MACE-MPA-0 (machine-learned potential) run on SrPb2SnO in P4/mmm, #123 (remark: doubtful: the cell and its end members may not have kept one structure) finished: energy of mixing from Sr3SnO and Pb3SnO in the Pm-3m structure = -80.99 meV/atom
GGA-PBEsol run on Sr2PbSnO in P4/mmm, #123 (remark: doubtful: the cell and its end members may not have kept one structure) finished: energy of mixing from Sr3SnO and Pb3SnO in the Pm-3m structure = -70.35 meV/atom